Calculated properties

According to vdW-DF-cx, ZrSSe (space group P63mc) has a volume per atom of 24 Å3/atom.